First-principles data

## amorphous HfO₂ bearing 6.7 OH groups per square nanometer, Cl atom (bonded to Al; accepting an H bond from O; one of 2 alike) of intact adsorbed AlCl3, adsorption density 0.84 nm⁻²
r2SCAN+rVV10 results
remark: one small patch, and a learned potential made the glass; a bond of the surface opens
chlorine–aluminum bond length: 2.13 Å
d(H···A) of the H-bond accepted from O: 2.29 Å
z coordinate relative to the highest non-hydrogen atom of the slab without adsorbate: 1.4 Å

## reactant complex of the gas-phase protolysis Rh(C2H4)2Cp + HCl → Rh(C2H4)2Cl + CpH, spin-zero state
ωB97M-V//ωB97X-D3(BJ) results
remark: not checked against measurements
ΔH(298 K) relative to separated reactants: -29.4 kJ/mol